DFT results

| Formula | Space group | Functional | VB1–VB2 splitting [eV] |
|---|---|---|---|
| RbTlI2 (rubidium thallium iodide) | #123 | r²SCAN+rVV10 | 0.01 |
| Li7PaSe6 (lithium protactinium selenide) | #146 | r2SCAN | 0.00 |
| RbTlSnI4 (rubidium thallium tin iodide) | #107 | r²SCAN+rVV10 | 1.56 |
| SrMgZn2O4 (strontium magnesium zinc oxide) | #121 | r2SCAN | 0.19 |
| Br6GeK2Zn | #146 | r²SCAN+rVV10 | 0.95 |
| BaGe4LuN7 | #186 | r2SCAN | 0.01 |
| Rb4AuBr3 (rubidium gold bromide) | #65 | r²SCAN+rVV10 | 0.85 |
| B24Be2C | #21 | r2SCAN | 0.00 |
| BiF5 (bismuth fluoride) | #15 | r²SCAN+rVV10 | 0.00 |
| Cs3Sm2AcTe6 | C2/m | r²SCAN+rVV10 | 0.00 |
| Bi4Sb2S9 | C2/c | r²SCAN+rVV10 | 0.00 |
| AsBr5K2 | #107 | r²SCAN+rVV10 | 0.33 |
| BrMoS | #216 | r2SCAN | 0.00 |
| C15H17ClN2 | #2 | r²SCAN+rVV10 | 0.15 |
| GaNbO4 | Pnc2 | r2SCAN | 0.24 |
| CsAgPdBr6 (cesium silver palladium bromide) | #149 | r²SCAN+rVV10 | 0.00 |
| La3AuGeSe7 | P63 | r²SCAN+rVV10 | 0.00 |
| NaLaCdBr6 (sodium lanthanum cadmium bromide) | #163 | r²SCAN+rVV10 | 0.00 |
| Rb2O2 (rubidium oxide) | #71 | r2SCAN | 0.36 |
| Cu2S3Si | #43 | r2SCAN | 0.14 |
| Cs2RbAg3Sb2 | R-3m | r²SCAN+rVV10 | 0.12 |
| CuGaCl4 (copper gallium chloride) | #33 | r2SCAN | 0.00 |
| C19H24N4O3 | P1 | r²SCAN+rVV10 | 0.04 |
| KZnRhF6 (potassium zinc rhodium fluoride) | #74 | r2SCAN | 0.02 |
| C8H2Cl5N | #11 | r²SCAN+rVV10 | 0.41 |
| AsInSe3 | #12 | r²SCAN+rVV10 | 0.11 |
| AgTaF6 (silver tantalum fluoride) | #132 | r2SCAN | 0.02 |
| LiPaS6Sb2 | #146 | r²SCAN+rVV10 | 0.06 |
| RbTl3I4 (rubidium thallium iodide) | #65 | r²SCAN+rVV10 | 0.69 |
| RbDyS2 (rubidium dysprosium sulfide) | #166 | r²SCAN+rVV10 | 0.00 |
| C10H2I2O2S2 | #14 | r²SCAN+rVV10 | 0.00 |
| CaO12S3Sn | #161 | r2SCAN | 0.00 |